{"formula": "monoclinic C5FeS5", "sg": "C2/c", "xc": "EV93", "electron band mass [mₑ]": 3.62}
{"formula": "orthorhombic LaCo2SiN", "sg": "Cmcm", "xc": "MACE-MPA-0 (machine-learned potential)", "bulk modulus B0 [GPa]": 131}
{"formula": "orthorhombic AgRu2Al3In", "sg": "Amm2", "case": "+2.4% biaxial strain in the (001) plane", "xc": "PBEsol", "calculated bandgap energy [eV]": 0.00}
{"formula": "Y3Sc3RhPbSi", "sg": "P-6", "case": "-1.2% biaxial strain in the (0001) plane", "xc": "vdW-DF3-opt2", "average volume per atom [Å³ per atom]": 23.2}
{"formula": "hexagonal BaMnCO3F2", "sg": "P63/m", "case": "spins alternating (0001) planes", "xc": "PBEsol", "net magnetic moment μ [μB/atom]": 0.00}
{"formula": "rhombohedral NiCr2TiSe6", "sg": "R3", "xc": "PET-OMat-S (machine-learned potential)", "bulk modulus B0 [GPa]": 72}
{"formula": "trigonal FePbTeO6", "sg": "P312", "xc": "LDA", "net magnetic moment μ [μB/atom]": 0.22}
{"formula": "L12 TiPd3", "case": "+2.4% biaxial strain in the (111) plane", "xc": "MEAM (force field)", "lowest Γ-point phonon frequency excluding acoustic modes (imaginary reported as negative) [cm⁻¹]": 113.2}